| Crystal | Space group | Case | Method | Remark | Result |
|---|---|---|---|---|---|
| rock-salt scandium antimonide | - | - | PET-OMat-S (machine-learned potential) | without LO-TO splitting | highest zone-center phonon frequency 198 cm⁻¹ |
| Pb2ZrTiO6 | Pmm2 | +2.4% biaxial strain in the (010) plane | PBE | - | volume 14.8 Å³ per atom |
| Ga2Al2PAs3 | P-4m2 | -0.5% biaxial strain in the (001) plane | r2SCAN | - | volume 22.1 Å³ per atom |
| orthorhombic Ti$_2$HfCN$_2$ | Imm2 | uniaxial [100] strain of -1% | PBEsol | - | lattice constant a 3.050 Å; lattice constant b 4.337 Å; lattice constant c 9.284 Å; density 8.500 g/cm³; mean distance to the nearest neighbour 2.129 Å; shortest distance from Ti to its first shell of neighbours 2.102 Å |